Calculated properties

| formula | symmetry | case | functional | remark | result |
|---|---|---|---|---|---|
| NaMg | Pmmn, No. 59 | - | MACE-MPA-0 (machine-learned potential) | without LO-TO splitting | highest-frequency Γ mode without LO–TO splitting 189 cm^-1 |
| K2CrVF10 | Pmc21 | - | PBE+U | - | maximum site-projected spin moment 2.020 μB |
| VAs2 | P6222 | - | WC | doubtful: it includes the strain energy of another functional's geometry | formation enthalpy -0.04 eV per atom |
| CsLiPb2Cl6 | P4/mmm, No. 123 | at 4.5 GPa | PBEsol | - | calculated band gap 1.83 eV |